Calculated properties

formula	space group	case	functional	remark	formation enthalpy [eV]
Sn5STe4	C2/m	neutral oxygen interstitial, 30-atom cell, chemical potentials of the pure elements	HSE06 hybrid DFT	doubtful: it includes the strain energy of another functional's geometry	-0.61
Al2SnO5	Cmcm	neutral O vacancy (next to 2 Al and 1 Sn), 48-atom cell, from the pure elements	r2SCAN+rVV10	-	4.16
In6Al2P7Sb	R3m	neutral antisite phosphorus on the indium sublattice (site 4 of 6), 48-atom cell, chemical potentials of the pure elements	HSE06 hybrid DFT	doubtful: it includes the strain energy of another functional's geometry	1.07
H8CdC4N6S4	P-1	neutral antisite sulfur on the carbon sublattice (2-fold site), 46-atom cell, chemical potentials of the pure elements	DFT-LDA	doubtful: it includes the strain energy of another functional's geometry	0.05
LaSc3Al8	Cm	neutral aluminum-site vacancy (site 4 of 4), 36-atom cell, chemical potentials of the pure elements	DFT (PBEsol)	-	1.89
MnAuO3	P21/m	neutral O vacancy (next to 1 Au and 2 Mn), 30-atom cell, from the pure elements	vdW-DF-cx	not the ground state; doubtful: it includes the strain energy of another functional's geometry	2.45
Cd5Sn3Se8	R-3m	neutral cadmium-site vacancy (site 2 of 3), 32-atom cell, chemical potentials of the pure elements	r2SCAN meta-GGA	-	1.04
Mn2Zn5Ga	Pbam	neutral zinc-site vacancy (site 3 of 3), 32-atom cell, chemical potentials of the pure elements	r2SCAN+rVV10	-	1.25